tetragonal bismuth oxyselenide in I4/mmm, No. 139, Al substitutional on Bi, 1 of 10 replaced by DD-r2SCANH => calculated widest gap near the Fermi level 1.545 eV, calculated gap between filled and empty levels 1.545 eV